Computed values

Calculations on K8Li6Be6GeF30 [Pm-3] with r²SCAN+rVV10 yield a lowest zone-center optical phonon frequency of 60 cm^-1 and a maximum phonon frequency ω_max at Γ (with NAC) of 894 cm^-1.